{"compound": "low quartz (SiO2)", "system": "Au_Si defect, charge 0, spin 1/2, about C1 symmetry, nucleus: Si with 4 O at 1.60 to 1.65 Å, 1.65 Å from the atom with the most spin", "method": "HSE06", "remark": "the isotropic part lacks core polarization", "smallest-magnitude principal value of the ²⁹Si hyperfine tensor [MHz]": 14.4, "²⁹Si hyperfine parameter A2 (principal values ordered by magnitude) [MHz]": 15.6, "largest-magnitude principal component of A(²⁹Si) [MHz]": 15.9}
{"compound": "Si", "system": "V_Si-B_Si pair, charge -1, spin 1, about C3v symmetry, nucleus: Si with 4 Si at 2.36 to 2.37 Å, 3.97 Å from the atom with the most spin, mean of 3 alike", "method": "HSE06", "remark": "the isotropic part lacks core polarization", "smallest-magnitude principal value of the ²⁹Si hyperfine tensor [MHz]": -8.86, "²⁹Si hyperfine parameter A2 (principal values ordered by magnitude) [MHz]": -9.15, "largest-magnitude principal component of A(²⁹Si) [MHz]": -13.9}
{"compound": "beta-Si3N4", "system": "P_N defect, charge -1, spin 1/2, on the N site with 3 Si at a mean 1.74 Å, about C1 symmetry, nucleus: Si with 4 N at 1.73 to 1.75 Å, 3.16 Å from the atom with the most spin", "method": "HSE06", "remark": "this charge is never the stable one; the isotropic part lacks core polarization", "smallest-magnitude principal value of the ²⁹Si hyperfine tensor [MHz]": -78.7, "²⁹Si hyperfine parameter A2 (principal values ordered by magnitude) [MHz]": -79.0, "largest-magnitude principal component of A(²⁹Si) [MHz]": -89.9}
{"compound": "Si2N2O", "space_group": "Cmc21", "system": "V_O-N_O pair, charge +2, spin 1/2, about Cs symmetry, nucleus: Si with 1 O at 1.62 Å and 3 N at 1.72 to 1.73 Å, 3.22 Å from the atom with the most spin, mean of 2 alike", "method": "HSE06", "remark": "the isotropic part lacks core polarization", "smallest-magnitude principal value of the ²⁹Si hyperfine tensor [MHz]": 0.85, "²⁹Si hyperfine parameter A2 (principal values ordered by magnitude) [MHz]": 1.85, "largest-magnitude principal component of A(²⁹Si) [MHz]": 2.06}
{"compound": "4H-SiC", "space_group": "P63mc", "system": "interstitial F next to interstitial F, 4H polytype, charge -1, spin 1/2, about Cs symmetry, nucleus: Si with 4 C at 1.85 to 1.89 Å, 4.36 Å from the atom with the most spin, mean of 2 alike", "method": "HSE06", "remark": "this charge is never the stable one; the isotropic part lacks core polarization", "smallest-magnitude principal value of the ²⁹Si hyperfine tensor [MHz]": -15.3, "²⁹Si hyperfine parameter A2 (principal values ordered by magnitude) [MHz]": -15.5, "largest-magnitude principal component of A(²⁹Si) [MHz]": -21.9}
{"compound": "zinc-blende SiGe", "space_group": "F-43m", "system": "vacancy of Si, an ordered alloy, charge +1, spin 1/2, about C3v symmetry, nucleus: Si with 4 Ge at 2.40 to 2.43 Å, 5.95 Å from the atom with the most spin, mean of 3 alike", "method": "HSE06", "remark": "sensitive to the k-mesh; the isotropic part lacks core polarization", "smallest-magnitude principal value of the ²⁹Si hyperfine tensor [MHz]": -7.36, "²⁹Si hyperfine parameter A2 (principal values ordered by magnitude) [MHz]": -7.72, "largest-magnitude principal component of A(²⁹Si) [MHz]": -16.9}